PBEsol gives tetragonal V-Rh-Al compound V5RhAl2 (P-4m2) a phonon-limited resistivity at 300 K of 104.9 μΩ cm.

LDA gives orthorhombic Hf-Pt-Al compound Hf2PtAl3 (Cmmm) (in the Ti2PtAl3 lattice) a calculated band gap of 0.00 eV.

PBEsol gives Pb3SnSe4 (R-3m) (-3% biaxial strain in the (0001) plane) a lowest optical phonon at the zone centre (negative if imaginary) of 41.50 cm⁻¹.

PBEsol predicts that rhombohedral Ga6AlP3As4 (R3m) has a lowest optical phonon at the zone centre (negative if imaginary) of 36.78 cm⁻¹, a mean lattice thermal conductivity at 300 K of 28.90 W/(m K), a lattice thermal conductivity across the c axis at 300 K of 32.83 W/(m K), a lattice thermal conductivity along the c axis at 300 K of 21.04 W/(m K) and a mean lattice thermal conductivity at 300 K with a single isotope of each element of 29.55 W/(m K).

vdW-DF-cx predicts that trigonal SrBaNI (P-3m1) (remark: without LO-TO splitting) has a highest zone-center phonon of 411 cm⁻¹.

PBEsol predicts that tetragonal Si2CGe (P-4m2) (under an applied pressure of 2.5 GPa) has a calculated band gap of 0.00 eV.

HSE06 predicts that trigonal ordered Ge0.75Si0.25 (P-3m1) has a calculated band gap of 0.77 eV.

HSE06 gives monoclinic BaMnSO (P2_1/m) (under biaxial strain of -1% in the (010) plane) a volume of 20.1 Å³ per atom.

HSE06 gives monoclinic LuAlO3 (lutetium aluminum oxide) (P2_1/m) a calculated band gap of 5.51 eV.

LAK gives rhombohedral Cd-Au-Zn compound Cd2AuZn3 (R-3m) a density of states within about 0.2 eV of the Fermi level of 0.238 states/eV per atom.

HSE06 gives rhombohedral MnPtBr6 (manganese platinum bromide) (R-3) a formation energy of -0.67 eV per atom.

r2SCAN+D3(BJ) predicts that TiMoReS6 (Cm) (at 3 GPa) has a volume of 17.0 Å³ per atom.